Compound & Case & Theory & Result \\
\hline
SiH2Cl2 adsorbed on Ni/Si-terminated NiSi(111) precovered with 6.9 Cl per nm² & 1.16 nm² cell & rev-vdW-DF2 & intramolecular Cl–Si bond length of the adsorbed species 2.06 Å; longest Si-H bond length in the adsorbate 1.49 Å \\
Si2Cl6 on the Si-terminated (110) surface of Mo3Si precovered with 7.4 Cl/nm² & supercell area of 1.35 nm² & rev-vdW-DF2 & intramolecular Cl–Si bond length of the adsorbed species 2.05 Å; internal Si-Si bond length of the adsorbate 2.35 Å \\